{"compound": "O2SSbZr4", "space_group": "P-6m2", "system": "in the Zr4C2SbS lattice", "method": "vdW-DF", "density of electronic states g(E) within roughly 0.2 eV on either side of the Fermi level [states/eV per atom]": 0.679}
{"compound": "Y3PdNiCuGa3", "space_group": "P-6", "method": "AM05", "density of electronic states g(E) within roughly 0.2 eV on either side of the Fermi level [states/eV per atom]": 0.728}